Simulation summary

## glassy Hf$_{2}$Si$_{2}$O$_{5}$N$_{2}$, reaction Si-O + HCl → Si-Cl + H-O of one molecule with one Si-O bond, for a typical Si–O bond of 1.7 Å, with 3 O and 1 N neighbors on the attacked Si and 2 Si and 1 Hf on the leaving O, whose other bonds make angles of 121° and 127° with this bond
PBE0-D3(BJ) on r²SCAN+rVV10 geometries results
remark: the same calculation in r2SCAN+rVV10 missed its lab check on reaction energies; a learned potential made the glass; other bonds change too; the search is unsure in glasses with a metal; the molecule splits at another bond first
ΔE$_{r}$ with respect to the isolated gas molecule and the empty glass host (exothermic if < 0): 2.85 eV

## the reaction Al(acac)(CH3)2* → Al(acac)(CH3)* + CH3* on Cu(111), acac: acetylacetonate
optB88-vdW//rev-vdW-DF2 results
remark: this method puts whole depositions too far uphill
reaction energy at infinite separation of the adsorbed species: -0.06 eV

## reaction Ru(acac)2(CO)* → Ru(acac)2* + CO* on Al/Ru-terminated RuAl(110), acac: acetylacetonate
optB88-vdW//rev-vdW-DF2 results
remark: this method puts whole depositions too far uphill
reaction energy at infinite separation of the adsorbed species: -0.27 eV

## reaction Al(C2H5)2(EtCp)* → Al(C2H5)2* + (EtCp)* on Al-terminated Ni2Al3(10-11)
RPBE//rev-vdW-DF2 results
remark: this method puts whole depositions too far uphill; an adsorbate's ring lies on the surface, and has nearly left its metal
reaction energy at infinite separation of the adsorbed species: -0.54 eV

## surface reaction Si$_{3}$H$_{8}$* → SiH$_{3}$SiHSiH$_{3}$* + H* on silicon-terminated NbSi$_{2}$(10$\bar{1}$2) precovered with 7.8 CH$_{3}$O/nm², periodic surface cell of 1.53 square nanometres
rev-vdW-DF2 results
remark: not checked against measurements; the surface itself rearranges; an adsorbed state may be short-lived; it may split as it lands; the layer rearranges into a higher form than its reference, and a lower one may exist
reaction energy at infinite separation of the adsorbed species: 0.72 eV

## MoO(OH)Br$_{2}$* → MoO$_{2}$Br$_{2}$* + H* on the Si-terminated Mo$_{5}$Si$_{3}$(110) surface
optB88-vdW//rev-vdW-DF2 results
remark: this method puts whole depositions too far uphill
reaction energy at infinite separation of the adsorbed species: 0.12 eV

## Ge(111) surface with each topmost Ge atom bonded to one H atom, etch step (*Ge)SiH(OH)2 → *GeH + Si(OH)2(g) (Si(OH)2 leaving), lateral cell size: 1.25 nm²
RPBE//r²SCAN+rVV10 results
remark: r2SCAN+rVV10 missed its lab check on desorption
energy of reaction to form the isolated products: 1.18 eV
desorption energy of the gas-phase product: -0.13 eV

## glassy TiO$_{2}$, reaction Ti-O + HCl → Ti-Cl + H-O of one molecule with one Ti-O bond, lowest of all such bonds tested
r²SCAN on r²SCAN+rVV10 geometries results
remark: the same calculation in r2SCAN+rVV10 missed its lab check on reaction energies; a learned potential made the glass; the search is unsure in glasses with a metal; the attacked bond doesn't fully break
ΔE$_{r}$ with respect to the isolated gas molecule and the empty glass host (exothermic if < 0): -0.19 eV

## Al(C2H5)Cl2* → AlCl2* + C2H5* on the Al/Cu-terminated η2-CuAl(001) surface, indexed with b < c < a
RPBE//rev-vdW-DF2 results
remark: this method puts whole depositions too far uphill
reaction energy at infinite separation of the adsorbed species: 0.40 eV

## reaction COH* → OH* + C* on Al/Cu-terminated θ-CuAl$_{2}$(101)
RPBE//rev-vdW-DF2 results
remark: not checked against measurements; the surface itself rearranges
reaction energy at infinite separation of the adsorbed species: -1.67 eV

## hydroxylated monoclinic HfO2(001), with 7.6 bridging OH per nm², reaction O-H* + Zr(NMe2)4 → O-Zr(NMe2)3* + HNMe2 (first ligand exchange), 1.06 nm² cell
rev-vdW-DF2//r²SCAN+rVV10 results
remark: not checked against measurements
net energy change from isolated reactants to isolated products: -2.02 eV
overall reaction energy at the most favourable site found (isolated reactants → isolated products): -2.47 eV
reaction energy from isolated reactants to adsorbed products (before desorption): -2.49 eV
desorption energy E$_{des}$ of the gaseous product: 0.47 eV

## Al(CH$_{3}$CH(CH$_{2}$)CH$_{3}$)I* → Al(CH$_{3}$CH(CH$_{2}$)CH$_{3}$)* + I* on the Al-terminated D0_23-ZrAl$_{3}$(110) surface
optB88-vdW//rev-vdW-DF2 results
remark: this method puts whole depositions too far uphill
reaction energy at infinite separation of the adsorbed species: -0.02 eV